We ran transition-state theory on rev-vdW-DF2//r2SCAN+rVV10 on trichloro(cyclopentadienyl)hafnium adsorbed on amorphous SiO2 with 4.1 OH per 100 Å² of surface (1.45 nm² cell) (remark: not checked against measurements; one patch of a glass that a learned potential made; the slab has a lower form) and found that its k_B T² d ln k_des/dT for molecular desorption at 250 °C is 0.73 eV, its log10 of the molecular desorption rate constant in s⁻¹ at 150 °C is 10.3 and its log10 of the molecular desorption rate constant in s⁻¹ at 250 °C is 12.0.